First-principles data

HSE06 predicts that an YScCS(11-20) slab (R3m) (8.9 Å thick film) has a valence band maximum below the vacuum level of 3.55 eV.
PBEsol predicts that a Mn atom occupying an Ag lattice site in Ag3NO3Se (R3c) (1 of 12 replaced) has a substitution energy of -0.61 eV.